First-principles data

PRuSb in Pmn21 / HSEsol / CBM effective mass 0.60 m_0
In2Sb4Te9 in Cm / HLE17 / CBM effective mass 0.25 m_0
Cd2Si2PAs3 in C2 / rSCAN / CBM effective mass 0.11 m_0
KPbBr3 in Cmcm / DFT (PBEsol) / CBM effective mass 0.46 m_0